First-principles data

compound	space group	case	functional	mean NN distance [Å]	distance between the top and bottom atomic planes of the slab [Å]	minimum atomic pair distance r$_{min}$ [Å]
tetragonal Co$_{2}$Ni	I4$_{1}$/amd, no. 141	(101)-oriented surface, slab thickness = 10.3 Å	r2SCAN meta-GGA	2.416	9.927	2.376